Calculated properties

Ni2Co3Si10 (C2/m, No. 12), -1% uniaxial strain parallel to [010] by GFN1-xTB (tight binding) -> E_strain 0.392 meV atom⁻¹, uniaxial stress (tension positive) -0.994 GPa
Ni2Pt3Fe5 (P4/mmm, No. 123), (100)-plane biaxial strain: -4.5% by GGA-PBEsol (remark: doubtful) -> E_strain 75.38 meV atom⁻¹
ordered W0.5Mo0.5Se2, 2D slab, uniaxial strain of +0.75% in the sheet plane, transverse to the shortest primitive vector by GFN1-xTB (tight binding) -> E_strain 0.488 meV atom⁻¹, uniaxial membrane stress (negative in compression) 0.647 N/m
GeSi3C3Sn (Cm, No. 8), (001)-plane biaxial strain: +1.5% by PET-OMAD-S (machine-learned potential) -> E_strain 5.255 meV atom⁻¹, average in-plane normal stress (+ tensile, − compressive) 4.019 GPa